Computed values

| Compound | Symmetry | Case | Functional | Volume [Å3/atom] |
|---|---|---|---|---|
| CsMgAuSe₂ (cesium magnesium gold selenide) | Cmme, #67 | - | r²SCAN | 30.2 |
| Nb-Co compound Nb₅Co | P4/mmm, #123 | - | PET-OMat-S (machine-learned potential) | 17.1 |
| Al₂SbBi | P4̄m2, #115 | - | r²SCAN | 30.8 |
| Rb4ZnAs2 | R-3m | - | r²SCAN | 41.0 |
| Mg-In compound Mg₇In | Fm3̄m, #225 | - | r2SCAN+D3(BJ)+SOC | 22.0 |
| TiRuGe (titanium ruthenium germanide) | P6̄m2, #187 | - | TPSS | 14.9 |
| AgAuS (silver gold sulfide) | P2₁/m, #11 | (100) plane strained biaxially by +1% | HSE06+D3(BJ) | 21.4 |
| MgZn₂In₂O₆ (magnesium zinc indium oxide) | R3m, #160 | - | SevenNet-l3i5 (machine-learned potential) | 13.3 |